Simulation summary

- LaHBrI [P63mc]: r²SCAN+rVV10 average volume per atom 27.6 Å3/atom
- GaAl2N3 [I4/mmm], -0.8% biaxial strain in the (001) plane: DFT (r2SCAN) average volume per atom 8.6 Å3/atom
- In3GaSb4Se4 [Cm, No. 8]: HSE06+D3(BJ) average volume per atom 30.4 Å3/atom
- EuP2O4I [P4/mmm, No. 123]: DFT (r2SCAN) average volume per atom 15.5 Å3/atom
- VW2MoSi8 [P4/mmm, No. 123]: DFT (PBEsol) average volume per atom 13.1 Å3/atom
- YGaF6 [Fm-3m], +2% biaxial strain in the (001) plane: PET-MAD-S 1.6+D3(BJ) (machine-learned potential) average volume per atom 17.3 Å3/atom
- ScGaAlN3 [P3m1], +0.75% biaxial strain in the (0001) plane: TM average volume per atom 9.8 Å3/atom
- ScBi2InO6 [R3]: MACE-MPA-0 (machine-learned potential) average volume per atom 14.6 Å3/atom